First-principles data

Crystal & Space group & Case & Method & Harmonic average of the effective mass of holes over crystal directions [m_0] & Optical transition energy (median) [eV] \\
\hline
tetragonal bismuth oxide bromide & P4/nmm, tetragonal & under biaxial strain of -3% in the (001) plane & mTASK & 1.194 & 7.461 \\